Computed values

the orthorhombic Bi₂SiO₅ (310) surface [Cmc2₁] was studied in r²SCAN, where its VBM depth below vacuum equals 6.1 eV.
The (112) surface of RbHCl2 [I4/mcm] was studied in r²SCAN, where its VBM depth below vacuum equals 6.8 eV.
Within r²SCAN+U, the VMg₄O₅ (001) surface [I4/m] is found to have a VBM depth below vacuum of 2.4 eV.
the LiKTe (001) surface [P4/nmm] was studied in r²SCAN, where its VBM depth below vacuum equals 3.3 eV.
The (10-12) surface of Sn3Te2S [P-3m1] was studied in r²SCAN+rVV10, where its VBM depth below vacuum equals 4.1 eV.
Within r²SCAN+U, the Mn₄O₉P₂ (100) surface [P2₁/c] is found to have a VBM depth below vacuum of 5.1 eV.
Within r²SCAN, the (210) surface of BaSO4 [Pnma] is found to have a VBM depth below vacuum of 7.1 eV.
Within r²SCAN+rVV10, the (0001) surface of Bi2SeS2 [R-3m] is found to have a VBM depth below vacuum of 6.4 eV.
the AgFeSe₂O₈ (001) surface [C2/m] was studied in r²SCAN+U, where its VBM depth below vacuum equals 6.3 eV.
Within r²SCAN, the dolomite-type CaSnB₂O₆ (011̄2) surface is found to have a VBM depth below vacuum of 7.7 eV.
Within r²SCAN, the VAl₂O₅ (101̄) surface [C2/c] is found to have a VBM depth below vacuum of 5.6 eV.
Within r²SCAN+rVV10, the TlSeS (100) surface [C2] is found to have a VBM depth below vacuum of 5.0 eV.
Within r²SCAN+rVV10, the GaGeTe (0001) surface [R3̄m] is found to have a VBM depth below vacuum of 5.2 eV.
The (111) surface of K2NaAlO3 [Cmme] was studied in r²SCAN, where its VBM depth below vacuum equals 2.5 eV.
Within r²SCAN+rVV10, the SrBaSiO₄ (101̄) surface [P2₁/m] is found to have a VBM depth below vacuum of 4.2 eV.
Within r²SCAN, the CuLa₄LiO₈ (110) surface [Cmmm] is found to have a VBM depth below vacuum of 3.5 eV.
Within r²SCAN, the (121) surface of Ca2SiS4 [Pnma] is found to have a VBM depth below vacuum of 5.6 eV.
Within r²SCAN+rVV10, the KGe₃As₃ (001) surface [Pnma] is found to have a VBM depth below vacuum of 3.2 eV.
Within r²SCAN, the TiGeO₄ (100) surface [Cmmm] is found to have a VBM depth below vacuum of 7.8 eV.
Within r²SCAN+rVV10, the MnBi₂Te₄ (0001) surface [R3̄m] is found to have a VBM depth below vacuum of 5.0 eV.
Within r²SCAN, the (010) surface of LiSi2P3 [Cc] is found to have a VBM depth below vacuum of 5.0 eV.
The (100) surface of SrFeSbO5 [C2/c] was studied in r²SCAN, where its VBM depth below vacuum equals 5.4 eV.
the tetragonal GeS₂ (110) surface [I4̄2d] was studied in r²SCAN+rVV10, where its VBM depth below vacuum equals 6.2 eV.
Within r²SCAN, the (10-14) surface of RhBO3 [R-3c] is found to have a VBM depth below vacuum of 6.3 eV.